Simulation summary

Task: estimate the DD-PBE0 on HSE06 geometries result for a Lu-on-Hf substitution neighboring a Zr-on-Hf substitution (LuHf–ZrHf) in baddeleyite-type HfO2 (charge +1, spin 1, about C1 symmetry, nucleus: Lu with 7 O at 2.13 to 2.43 Å, part of the defect, 2.25 Å from the atom with the most spin) (remark: the isotropic part lacks core polarization).
Answer: Fermi contact hyperfine coupling of ¹⁷⁵Lu -18.4 MHz and anisotropic ¹⁷⁵Lu hyperfine constant b (A∥ = a + 2b) 4.62 MHz